Simulation summary

## bare bixbyite In2O3(111), reaction In* + 2 Zn(CH3)2(g) → [2 Zn in In's place, with 1 CH3 adsorbed]* + In(CH3)3(g) at a top In atom (originally bonded to 5 O), 1.78 nm² cell
HSE06-D3(BJ)//r²SCAN+rVV10 results
remark: not checked against measurements; a state may be metastable
calculated reaction energy of the conversion reaction: -0.51 eV

## an O vacancy with added 2 F near the interface of amorphous Al2O3 on amorphous InGaZnO4, 2.0 Å into the amorphous Al2O3 from interface 1
HSE06 results
remark: one site in one model; shallow levels aren't counted
only stable charge state within the gap of amorphous InGaZnO4: 0.00 e

## loss of one H atom from adsorbed CH3N(CH3)CH2CHN(CH3)CH3 to the surface, forming CH3N(CH3)CH2CHN(CH2)CH3* and H*, on Si-terminated NiSi2(111)
optB88-vdW//rev-vdW-DF2 results
remark: not checked against measurements
energy of reaction with all species adsorbed separately: 0.17 eV

## CCHCH2CHCCH2CH2CHO adsorbed on Ru(0001)
rev-vdW-DF2 results
shortest C–Ru bond length between adsorbate and surface: 2.01 angstrom
shortest H–Ru bond length between adsorbate and surface: 1.87 angstrom
shortest O–Ru bond length between adsorbate and surface: 2.06 angstrom
max. C-C bond length (adsorbate): 1.53 angstrom
longest C–H bond in the adsorbed species: 1.21 angstrom
d(C–O) in the adsorbate: 1.33 angstrom

## reaction Ir(MeCp)(cod)* → Ir(cyclo[C(CH2)CHCHCHCH])(cod)* + H* on Ir(111), cod: 1,5-cyclooctadiene
rev-vdW-DF2 results
remark: this method missed its lab check
E_TS − E_IS, with the adsorbed reactant as initial state: 0.61 eV
saddle-point energy with respect to the gaseous reactant: -0.69 eV

## ZnS [F-43m], ISF lying in the (111) plane
LDA on r²SCAN geometries results
remark: the same calculation in r2SCAN missed its lab check
planar fault energy: 16.3 mJ/m²

## Te_Se in free-standing monolayer 1T-PtSe2
r²SCAN+rVV10 results
remark: not checked against measurements
formation energy in the 0 charge state from solid Te and solid Se: 0.18 eV

## gas-phase reaction Al(N(CH3)2)2(dmap) → AlH(N(CH3)2)(dmap) + CH3NCH2, dmap: 1-dimethylamino-2-propoxide
ωB97M(2)//PBE0-D3(BJ) results
remark: the same calculation in ωB97M-V missed its lab check on main-group barriers
activation enthalpy at 298 K (one step): 215.6 kJ mol⁻¹

## amorphous GaZnO_x (Ga/Zn = 1/2), Ga atom (neighbours O at 1.83, 1.87 and 1.88 Å; H at 1.65 Å; nearest metal Zn at 2.83 Å; 1.65 Å from the defect) at an O vacancy holding one H (charge 0; as H on metal; the missing O was bonded to 1 Ga and 3 Zn; nearest metals Ga at 1.8 Å, Zn at 2.1 Å, Zn at 2.2 Å, Zn at 3.0 Å and Ga at 3.3 Å)
HSE06 on r²SCAN geometries results
remark: not checked against measurements; a learned potential made the glass; this method's Ga and In couplings were 30 to 70% too small in two measured radicals; the isotropic part lacks core polarization; this form is never the stable one in HSE06
⁶⁹Ga isotropic hyperfine coupling constant: 82.6 MHz
principal ⁶⁹Ga hyperfine coupling constant of smallest magnitude: 78.1 MHz
principal ⁶⁹Ga HFCC (middle in magnitude): 78.3 MHz
⁶⁹Ga hyperfine coupling A_zz (largest-magnitude principal value): 91.6 MHz

## clean copper (111) surface, reaction RuO4 → RuO3* + O* at a full inhibitor layer of butylamine (bound by BuNH2 → C4H10N* + ½ H2; 6.1 per nm²), surface cell area 1.48 nm²
r²SCAN+rVV10 results
remark: not checked against measurements
energy of the adsorbed products relative to the separated reactants: -1.97 eV

## amorphous InGaZnO4 (cooled at 3 K/ps), O atom (bonded to 2 In and 2 Zn at 1.94 to 2.20 Å), defect-free, quenched sample 2
r²SCAN results
remark: such values missed their lab check; a learned potential made the glass
¹⁷O quadrupolar coupling constant C_Q: -2.63 MHz
asymmetry η_Q of the quadrupole coupling tensor: 0.89

## the gas-phase ion-pair formation e⁻ + Mo(dmae) → Mo⁻ + dmae⁺ (rearranged) + e⁻, dmae: 2-dimethylaminoethoxo
r²SCAN-D4//ωB97X-D3(BJ) results
remark: not checked against measurements
thermochemical threshold at 0 K: 7.90 eV

## 4H-SiC, Si-site Rh (RhSi), Wyckoff 2b site, 4-fold coordinated by C, mean neighbour distance 1.89 Å
DD-RSH-CAM results
minimum Rh–C interatomic distance in charge state -2: 2.07 angstrom
Rh dopant offset from the lattice site at q = -2: 0.01 angstrom

## wurtzite Al0.75Sc0.25N with La on 16.7% of the cation sites, (0001) film at -1% biaxial strain, one quasi-random Al28Sc12La8N48 cell
HSE06 on r²SCAN+rVV10 geometries results
remark: this method missed its lab check
computed bandgap energy (counting any defect levels): 3.28 eV

## SiGe (F-43m) at a substitutional N doping level of 8.7×10²⁰ cm⁻³ (Si-site dopant fraction x = 3.7%), non-SOC calculation, ordered alloy host at its undoped r2SCAN lattice constants, periodic neutral impurity array
TASK on r²SCAN geometries results
remark: not checked against measurements
rms electron–defect scattering matrix element of the dopant multiplied by supercell volume Ω, for q = 1.07 Å⁻¹ at 0.12 eV from the conduction band edge: 32 eV Å³

## bcc Mo(110) / 7 atomic planes of Ta-terminated rock-salt TaN(111) / fcc Cu(111) junction, stack listed bottom to top, 10:9:12 surface unit cells, maximum strain 3.8%, twist between close-packed rows of successive crystals 0° then 29°
r²SCAN results
remark: an idealized interface; a lower structure may exist
interfacial interlayer distance at the upper TaN/Cu interface: 2.21 angstrom
nearest-neighbor N-Cu distance (shortest) across the upper TaN/Cu interface: 3.44 angstrom
nearest-neighbor Ta-Cu distance (shortest) across the upper TaN/Cu interface: 2.51 angstrom

## cleavage of the TeOBr–Br bond in gas-phase TeOBr2
ωB97M-V//ωB97X-D3(BJ) results
remark: not checked against measurements
D_0: 1.94 eV

## the gas-phase dissociative electron attachment e⁻ + RuOBr2 → RuBr2 + O⁻
r²SCAN-D4//ωB97X-D3(BJ) results
remark: not checked against measurements; a ground state's spin is unsure
thermochemical threshold at 0 K: 3.17 eV

## La in place of Hf paired with a vacancy of O at the 180° domain wall on (100) in polar orthorhombic (Pca21) Hf0.5Zr0.5O2, with the tetragonal pattern reversed and the polar layers in register, cations ordered in planes that alternate along c, charge +1, defect at (0, 0, 0) and (0.25, -0.25, -0.25) of the non-polar parent's cell, 3-fold O site, one defect per 51 Å² of wall
LDA on r²SCAN+rVV10 geometries results
remark: not checked against measurements; the defect partly reverses its neighbours; the defect changes its form as the wall passes; uncorrected for its images' field, which can attract the wall
abs(ΔE) between the two domains: 0.160 eV

## amorphous In-Ga-Zn oxide (In:Ga:Zn = 1:1:4), In atom (bonded to 6 O; 3.59 Å from the defect) at an O vacancy holding one H (charge -1; as H on metal; the missing O was bonded to 1 Ga and 2 Zn; nearest metals Zn at 1.6 Å, Zn at 1.7 Å, Zn at 2.1 Å, Zn at 2.2 Å and Zn at 3.3 Å)
r²SCAN results
remark: such values missed their lab check, which had only other elements; a learned potential made the glass; it may ionize in a larger cell; metals trap two of the electrons, and in HSE06 such forms are almost never as stable as charge +1; includes a lasting rearrangement of the glass
¹¹⁵In NMR quadrupolar coupling parameter C_Q: 209 MHz
asymmetry η_Q of the quadrupole coupling tensor: 0.56

## W substituting for Ru at the Σ3 (111)[1-10] symmetric tilt grain boundary in CsCl-type RuAl, one solute atom per 0.62 nm²
RPBE results
remark: not checked against measurements
E_seg,min (from a substitutional site in bulk RuAl, negative if bound): -0.79 eV

## diamond cubic Si [Fd-3m], substitutional Au (AuSi), N↑ − N↓ equivalent to 2 μB at q = +1 and 1 μB at q = 0
HISS results
remark: the spin is unsure; such barriers missed their lab check, and real ones can be far lower
Marcus electron-capture barrier, q = +1: 1.43 eV
Marcus barrier for valence-band hole capture by the 0 charge state: 0.11 eV

## surface reaction MoH(ads) → Mo(ads) + H(ads) on hexagonal MoSi2(10-11) with Si termination
RPBE//rev-vdW-DF2 results
remark: the barrier may be too low, as DFT didn't follow the whole path
E_TS − E_IS, with the adsorbed reactant as initial state: 0.43 eV

## pristine GaN (10-10) facet, C atom (bonded to 2 O and C, and to N of the surface) of intact adsorbed acetic acid, at a coverage of 1.01/nm²
HSE06 ΔSCF on r²SCAN+rVV10 geometries results
remark: its lab check passed, but had no case like this; at best metastable, as a reacted form is lower
C 1s XPS binding energy referred to the vacuum level of the surface before adsorption and calibrated to a single measured peak: 292.70 eV